DFT results

crystal  symmetry  case  functional  remark  result
cubic ordered Mg0.75Cd0.25Te  P-43m  interstitial Pt atom, ordered alloy  r2SCAN+rVV10  this charge state isn't settled  Bader charge of the Pt atom in charge state +2 -0.81 e
cubic ZnTe  F-43m  Pt substitutional on Zn  r2SCAN+rVV10  -  Bader charge of the Pt atom in charge state -1 -0.47 e; Bader charge of the Pt atom in charge state -2 -0.64 e